DFT results

With AMSET (on r²SCAN's bands), we obtain for cubic cadmium(II) selenide [F4̄3m, cubic] (wavelength: 630, thickness: 500, diameter: 5, bias: 0, gap: HSE06, bands: semilocal) a mobility of electrons in the photodiode of 553.7 cm²/(V s) and a mobility of holes in the photodiode of 30.0 cm²/(V s). Calculations on MgSi₁₆O₃₂ [P2/m, monoclinic] with AMSET (on r²SCAN's bands) yield a mobility of electrons in the photodiode of 15.7 cm²/(V s) and a mobility of holes in the photodiode of 0.2 cm²/(V s). Calculations on ZnGa₂SiAs₄ [I4̄2m, tetragonal] with AMSET (on HSE06's bands) yield a mobility of electrons in the photodiode of 1543.9 cm²/(V s) and a mobility of holes in the photodiode of 315.9 cm²/(V s). With AMSET (on r²SCAN's bands), we obtain for CdSn2O5 [Cmcm] (wavelength: 355, thickness: 2000, diameter: 80, bias: 5, gap: HSE06, bands: semilocal) a mobility of electrons in the photodiode of 219.9 cm²/(V s) and a mobility of holes in the photodiode of 12.3 cm²/(V s). With AMSET (on r²SCAN's bands), we obtain for cadmium gallium oxide spinel (wavelength: 266, thickness: 1200, diameter: 40, bias: 3, gap: HSE06, bands: semilocal) a mobility of electrons in the photodiode of 328.2 cm²/(V s) and a mobility of holes in the photodiode of 15.0 cm²/(V s). Calculations on BaZrO3 [I4/mcm] (wavelength: 193, thickness: 2000, diameter: 80, bias: 5, gap: HSE06, bands: semilocal) with AMSET (on r²SCAN's bands) yield a mobility of electrons in the photodiode of 44.9 cm²/(V s) and a mobility of holes in the photodiode of 6.9 cm²/(V s). With AMSET (on r²SCAN's bands), we obtain for Sr3W2O9 [C2/c] a mobility of electrons in the photodiode of 6.8 cm²/(V s) and a mobility of holes in the photodiode of 2.3 cm²/(V s). With AMSET (on r²SCAN's bands), we obtain for SnSiO₄ [I4₁/amd, tetragonal] (wavelength: 248, thickness: 2000, diameter: 80, bias: 5, gap: HSE06, bands: semilocal) a mobility of electrons in the photodiode of 138.3 cm²/(V s) and a mobility of holes in the photodiode of 7.4 cm²/(V s). With AMSET (on HSE06's bands), we obtain for Te2Se [C2] (wavelength: 940, thickness: 600, diameter: 5, bias: 1.2, gap: HSE06, bands: hse06) a mobility of electrons in the photodiode of 649.2 cm²/(V s) and a mobility of holes in the photodiode of 366.9 cm²/(V s). Calculations on yttrium monoaluminate [P6₃cm, hexagonal] (wavelength: 193, thickness: 2000, diameter: 50, bias: 3, gap: HSE06, bands: semilocal) with AMSET (on r²SCAN's bands) yield a mobility of electrons in the photodiode of 148.4 cm²/(V s) and a mobility of holes in the photodiode of 10.7 cm²/(V s). Calculations on InAl₄Bi₂Sb₃ [C2, monoclinic] with AMSET (on HSE06's bands) yield a mobility of electrons in the photodiode of 1104.8 cm²/(V s) and a mobility of holes in the photodiode of 471.1 cm²/(V s). Calculations on CdGaAsS [Pmn21] (wavelength: 530, thickness: 600, diameter: 10, bias: 0.5, gap: HSE06, bands: semilocal) with AMSET (on r²SCAN's bands) yield a mobility of electrons in the photodiode of 1123.1 cm²/(V s) and a mobility of holes in the photodiode of 208.8 cm²/(V s).